r2SCAN run on AuIn5 in C2/m finished: field gradient Vzz (Au) = -6.51 ×10²¹ V/m², field gradient's asymmetry (Au) = 0.33, quadrupole coupling size (Au) = 86.0 MHz, highest NQR line (Au) = 43.8 MHz